DFT results

HSE06 predicts that the neutral aluminum vacancy in NbRuNiAl (I-4m2, No. 119) (32 atoms per supercell) has an electronic density of states near the Fermi level (within about 0.4 eV) of 0.361 states/eV per atom.
PBEsol+DMFT predicts that TiCo4Au (F-43m, No. 216) has a largest screened d-shell local moment in the paramagnetic phase of 0.664 Bohr magnetons and a maximum equal-time d-shell moment of 1.629 Bohr magnetons.
PBEsol gives a 2D sheet of Zr3TaS8 (R-3m, No. 166) (2-layer-thick film) an electronic density of states near the Fermi level (within about 0.2 eV) of 0.356 states/eV per atom.
r2SCAN+rVV10 predicts that the (11-20) surface of ZrNbAlC (P-6m2) (7.9 Å film) has a surface energy of 2.52 J/m^2.
HSE06 predicts that a neutral gallium-on-arsenic antisite (site 1 of 6) in In6GaPAs6 (R3m, No. 160) (42 atoms per supercell) (remark: doubtful: the moment doesn't fit the electron count, so bands are partly filled on this k-mesh) has a theoretical HOMO-LUMO gap of 0.000 eV, a total spin moment per cell of 0.502 Bohr magnetons and a maximum site-projected spin moment of 0.075 Bohr magnetons.
r2SCAN+rVV10 predicts that a neutral F vacancy (site 2 of 2) in Li2PbF6 (R3) (36-atom cell, from the pure elements) (remark: doubtful: it includes the strain energy of another functional's geometry) has an E_f of 3.06 eV.
PBEsol gives the (010) facet of Ag5Cu (Cm, No. 8) (d_slab = 7.1 Å) a surface energy of 1.22 J/m^2.
PBEsol predicts that MgPtPd4 (Cmmm) has an electronic density of states near the Fermi level (within about 0.4 eV) of 0.907 states/eV per atom.